First-principles data

## α-In2Se3-type Al2SeTe2 QL, atomic order Te-Al-Se-Al-Te (bottom first), in a form that is polar, but stacked as AbBaC, on its own relaxed lattice
DFT-r2SCAN results
remark: not checked against measurements
ΔE relative to the polar phase: 14.20 meV per 5-atom cell

## an α-In2Se3-type monolayer of GaInSSe2 (Se-Ga-S-In-Se from the bottom), the polar form is the one with its fourfold metal below, in the reversed form with its fourfold metal above, on the polar form's lattice
DFT (LDA) results
remark: not checked against measurements
ΔE relative to the polar phase: 486.70 meV per 5-atom cell
voltage of the top-side vacuum with respect to the bottom-side vacuum: 1.198 V

## α-In2Se3-prototype monolayer GaInS2Se (top to bottom S-In-Se-Ga-S), polar form = the one with the fourfold metal at the bottom, this one polar too but AbBaC-stacked, with the cell kept at the polar form's
DFT-r2SCAN results
remark: not checked against measurements
ΔE relative to the polar phase: -1.82 meV per 5-atom cell

## α-In2Se3-prototype monolayer AlGaSe2Te (top to bottom Se-Ga-Te-Al-Se), the polar form is the one with its fourfold metal below, in a form with sixfold metals and the middle anion off-centre, on the polar form's lattice
DFT-r2SCAN results
remark: not checked against measurements; the gap closes away from the polar form, so it's sensitive to the k-mesh; the polar form is unstable
ΔE relative to the polar phase: -83.17 meV per 5-atom cell

## an α-In2Se3-type monolayer of Al2SSe2 (Se-Al-S-Al-Se from the bottom), in a form with sixfold metals and the middle anion off-centre, on the polar form's lattice
r2SCAN+rVV10 results
remark: not checked against measurements
ΔE relative to the polar phase: 219.08 meV per 5-atom cell

## monolayer of Ga2Se2Te adopting the α-In2Se3 structure, layer sequence Te–Ga–Se–Ga–Se from top to bottom, polar form = the one with the fourfold metal at the bottom, this one polar too but AbBaC-stacked, with the cell kept at the polar form's
DFT (LDA) results
remark: not checked against measurements; rough, as the gap is nearly or fully closed; the gap closes away from the polar form, so it's sensitive to the k-mesh
ΔE relative to the polar phase: 18.82 meV per 5-atom cell

## single-layer Al2O3 with an α-In2Se3-type structure, in a form that is polar, but stacked as AbBaC, on the polar form's lattice
DFT-PBEsol results
remark: not checked against measurements
ΔE relative to the polar phase: 7.06 meV per 5-atom cell

## an α-In2Se3-type monolayer of Ga2Se3, in a form with both metals fourfold, on its own relaxed lattice
r2SCAN+rVV10 results
remark: not checked against measurements
ΔE relative to the polar phase: 25.41 meV per 5-atom cell

## α-In2Se3-prototype monolayer AlInSSe2 (top to bottom Se-In-S-Al-Se), vs. polar structure (tetrahedral metal below), AbCaB phase with octahedral metals and centred middle anion, lattice fixed to that of the polar structure
HSE06 on r2SCAN+rVV10 geometries results
remark: not checked against measurements
ΔE relative to the polar phase: 584.65 meV per 5-atom cell

## an α-In2Se3-type monolayer of In2SeTe2 (Se-In-Te-In-Te from the bottom), the polar form is the one with its fourfold metal below, in a form with sixfold metals and the middle anion centred (AbCaB), on its own relaxed lattice
r2SCAN+rVV10 results
remark: not checked against measurements; rough, as the gap is nearly or fully closed
ΔE relative to the polar phase: 45.14 meV per 5-atom cell

## α-In2Se3-type monolayer of Ga2SSe2 (S-Ga-Se-Ga-Se from the bottom), AbCaB form (two octahedral metals, centred middle anion), relaxed in-plane lattice, vs. polar form with the bottom metal fourfold
DFT-r2SCAN results
remark: not checked against measurements
ΔE relative to the polar phase: 412.39 meV per 5-atom cell

## single-layer In2S3 with an α-In2Se3-type structure, at -1% biaxial strain, in a form with sixfold metals and the middle anion off-centre, on the polar form's lattice
DFT (LDA) results
remark: not checked against measurements
ΔE relative to the polar phase: -77.55 meV per 5-atom cell

## α-In2Se3-type AlInSe3 QL, atomic order Se-Al-Se-In-Se (bottom first), polar form = the one with the fourfold metal at the bottom, this one polar too but AbBaC-stacked, on a lattice relaxed for itself
DFT-r2SCAN results
remark: not checked against measurements
ΔE relative to the polar phase: -3.73 meV per 5-atom cell

## α-In2Se3-prototype monolayer AlGaS2Se (top to bottom S-Ga-Se-Al-S), polar form = the one with the fourfold metal at the bottom, this one polar too but AbBaC-stacked, with the cell kept at the polar form's
DFT (LDA) results
remark: not checked against measurements
ΔE relative to the polar phase: -14.78 meV per 5-atom cell

## an α-In2Se3-type monolayer of Ga2S2Se (S-Ga-S-Ga-Se from the bottom), the polar form is the one with its fourfold metal below, in the reversed form with its fourfold metal above, on the polar form's lattice
DFT (LDA) results
remark: not checked against measurements
ΔE relative to the polar phase: 31.20 meV per 5-atom cell
voltage of the top-side vacuum with respect to the bottom-side vacuum: 1.650 V

## α-In2Se3-type In2SSe2 QL, atomic order Se-In-S-In-Se (bottom first), lowest form kept from a search in a 1×1 cell, on the polar form's lattice, space group P3m1
r2SCAN+rVV10 results
remark: not checked against measurements; only roughly relaxed, and may have returned to the polar or another known form
ΔE relative to the polar phase: 0.00 meV per 5-atom cell
magnitude of the potential step across it: 1.51 V
thickness measured from the bottom atomic plane to the top atomic plane: 6.56 Å